| Compound | System | Method | Remark | Result |
|---|---|---|---|---|
| As substituting for Si at the PdSi(001)/Si(111) interface | areal density 1.3 × 10¹⁴ cm⁻² | HSE | an idealized interface; the same calculation in r2SCAN failed its lab check | site energy w.r.t. the main interface site (substitutional, bulk-like Si) 0.64 eV; solute energy relative to the main interface site (Si site, third atomic layer on the Si side) 0.23 eV; substitutional impurity energy in the first atomic plane of silicon, referenced to the principal interfacial site 0.03 eV; E(Si site, 1st atomic layer of PdSi) − E(main interface site) 0.00 eV; energy change on moving the impurity from the main interface site to the Si site in the bulk of PdSi 0.72 eV |
| Fd-3m TiW(100) [bcc (100)] contact on P3$_2$21 SiO$_2$(01-11) | - | r2SCAN+rVV10 with HSE06 band edges | this method failed a lab check: a barrier's change between two metals on one substrate | E$_c$ − E$_F$ at the interface 2.68 eV; E$_F$ − E$_v$ at the interface 5.18 eV |
| I-43m Ca$_4$Al$_6$O$_{13}$(100) deposited on R-3m KLaS$_2$(10-14) | - | r2SCAN+rVV10 | - | ideal work of separation 1.03 J/m²; shortest nearest-neighbor distance across the interface 2.28 angstrom; interface dipole Δ -0.38 eV |
| Pm-3m TbMg(110) on P42/mnm RuO2(100) | - | r2SCAN+rVV10 | - | ideal work of separation 6.56 J/m²; shortest nearest-neighbor distance across the interface 1.94 angstrom; Φ(TbMg) − Φ(RuO$_2$) -2.14 eV |
| Ta$_{0.8}$Si$_{0.2}$O$_{1.46}$N$_{0.63}$/GaN stack | - | r²SCAN | a learned potential made the glass | volumetric mass density of the gate dielectric 6.571 g cm⁻³; electronic dielectric constant of the gate insulator 4.397 |
| I-42d CuAlS$_2$(110)/P-4m2 Si$_3$Ge(112) [diamond structure (110)] stack | - | r2SCAN+rVV10 with HSE06 band edges | not checked against measurements | VBO (CuAlS$_2$ relative to Si$_3$Ge) -1.47 eV; CBO (CuAlS$_2$ relative to Si$_3$Ge) 0.84 eV |
| Im-3m Cr(100) deposited on I-42d AgGaS$_2$(101) | - | r2SCAN+rVV10 | this method failed a lab check: work of separation | ideal work of separation 2.04 J/m² |
| Ia-3 Lu$_2$O$_3$(100) deposited on I4/mmm Ba$_2$HfS$_4$(001) | - | r2SCAN+rVV10 | - | ideal work of separation 1.21 J/m²; shortest nearest-neighbor distance across the interface 2.32 angstrom; interface dipole Δ 0.25 eV |
| Pm-3m VRh$_3$(110) deposited on Im-3m Cs(110) | - | r2SCAN+rVV10 | - | ideal work of separation 1.06 J/m²; shortest nearest-neighbor distance across the interface 3.02 angstrom; Φ(VRh$_3$) − Φ(Cs) 2.22 eV |
| GaP$_{0.3125}$Sb$_{0.6875}$/InP heterojunction on a (001) InP substrate | - | HSE06 + spin-orbit coupling | - | VBO (GaP$_{0.3125}$Sb$_{0.6875}$ relative to InP) 0.881 eV; calculated band gap E$_g$ of InP 1.384 eV |
| Ir(111)/rutile-type MgF$_2$(100) interface | - | r2SCAN+rVV10 with HSE06 band edges | - | E$_c$ − E$_F$ at the interface 3.61 eV |
| P2$_1$3 PdGa(111) deposited on P-3m1 CaZn$_2$P$_2$(0001) | - | r2SCAN+rVV10 | - | shortest nearest-neighbor distance across the interface 2.44 angstrom; interface dipole Δ 0.31 eV |